Within r²SCAN, tetragonal Ac₂O₂Te (space group I4/mmm) is found to have an electron DOS mass of 0.48 m_0, a lightest principal electron mass of 0.34 m_0, a maximum directional electron effective mass of 1.16 m_0, an energy separation to the next conduction band at the CBM of 0.44 eV, a density of states effective mass of holes mdh of 4.13 m_0 and a lowest hole effective mass in any crystal direction of 0.45 m_0. Within r2SCAN+D4, monoclinic ditellurium chloride (space group C2/m) is found to have a net magnetization of 0.0 μB/atom. BaCdGe (space group P-6m2) was studied in linear response in PBEsol, where its electron-phonon interaction constant λ equals 0.39. tetragonal palladium(II) oxide chloride (space group I4₁/amd) was studied in HSE, where its E_f equals -0.6 eV/atom. Within r²SCAN, cubic BaRhP (space group P2₁3) is found to have an E_f of -1.1 eV/atom. rhombohedral Ba₄Ti₃GeO₁₂ (space group R3m) was studied in r²SCAN, where its ε∞ equals 5.31, its wavenumber of the lowest optical phonon at the Γ point equals 80 1/cm, its max. Gamma-point phonon frequency (incl. LO/TO splitting) equals 747 1/cm and its average frequency ω_avg of the polar lattice vibrations equals 114 1/cm. Within GGA-PBEsol, pyrite-type platinum dibismuthide (space group Pa-3) is found to have an E_f of -0.2 eV/atom. orthorhombic Li₃H₂F (space group Cmc2₁) was studied in r²SCAN, where its ε∞ equals 2.56, its wavenumber of the lowest optical phonon at the Γ point equals 125 1/cm, its max. Gamma-point phonon frequency (incl. LO/TO splitting) equals 1193 1/cm and its average frequency ω_avg of the polar lattice vibrations equals 471 1/cm.